According to HSE06, CaCuSeF (P4/nmm) has a theoretical E_gap of 2.52 eV.
At the HSE06 level, Hg3UCl6 (C2/c) shows a theoretical E_gap of 0.00 eV.
According to HSE06, BiPSi (Pc) has a theoretical E_gap of 0.00 eV.
At the HSE06 level, Li4Pt2PbGe (P-4m2) shows a theoretical E_gap of 0.00 eV.
According to HSE06, Br18CsErTa6 (P-31c) (remark: 4f levels left out) has a theoretical E_gap of 1.70 eV.
According to HSE06, MgMn5S8 (I-4m2) has a theoretical E_gap of 0.00 eV.
At the HSE06 level, C3La2N6 (R-3c) shows a theoretical E_gap of 4.95 eV.
At the HSE06 level, FrTaCl6 (C2/c) shows a theoretical E_gap of 4.04 eV.
At the HSE06 level, N3Pr3Se2Si (R-3) (remark: 4f levels left out) shows a theoretical E_gap of 2.98 eV.
At the HSE06 level, YScAu6 (C2/m) shows a theoretical E_gap of 0.00 eV.
At the HSE06 level, C12H12N2O3S (P-1) shows a theoretical E_gap of 2.45 eV.
According to HSE06, CuLa2O12Sr2Ti3 (P4/mmm) has a theoretical E_gap of 1.42 eV.
At the r2SCAN+U level, MnO11P4 (P21/c) shows a theoretical E_gap of 4.29 eV.
At the r2SCAN level, FeRu2Ta (P4/mmm) shows a theoretical E_gap of 0.00 eV.
At the HSE06 level, C8H8OS (P21/c) shows a theoretical E_gap of 2.76 eV.
According to HSE06, Np2O2BrCl (P4mm) has a theoretical E_gap of 2.37 eV.
At the HSE06 level, KCaBr3 (Pnma) shows a theoretical E_gap of 5.98 eV.
According to HSE06, InO6WY (P42nm) has a theoretical E_gap of 3.87 eV.
According to HSE06, C14H11ClN2O (P-1) has a theoretical E_gap of 4.02 eV.
At the r2SCAN level, Se8SnV4 (C2/m) shows a theoretical E_gap of 0.00 eV.
At the HSE06 level, C16H12N2O5 (P-1) shows a theoretical E_gap of 2.17 eV.
At the HSE06 level, AgNaS5 (P2/c) shows a theoretical E_gap of 2.30 eV.
At the r2SCAN+U level, Ca2MoNbO6 (C2/m) shows a theoretical E_gap of 1.94 eV.
According to HSE06, O12Te3TiTl2 (C2) has a theoretical E_gap of 3.37 eV.
At the HSE06 level, CsCuF5Ni (Imma) shows a theoretical E_gap of 4.05 eV.
At the r2SCAN level, PdSi2Y3 (Pnma) shows a theoretical E_gap of 0.00 eV.
According to HSE06, Br6Fr2GdLi (Fm-3m) has a theoretical E_gap of 5.11 eV.
According to HSE06, Ba2LaNbO6 (Fm-3m) has a theoretical E_gap of 4.53 eV.
According to HSE06, K2Cr2AsSe6 (C2/m) has a theoretical E_gap of 0.59 eV.
According to HSE06, C7H8CuIN2O (P-1) has a theoretical E_gap of 2.80 eV.
According to HSE06, Li2Na2Se4Zr (C2/m) has a theoretical E_gap of 1.63 eV.
At the r2SCAN level, Cu5Ge2 (R3m) shows a theoretical E_gap of 0.00 eV.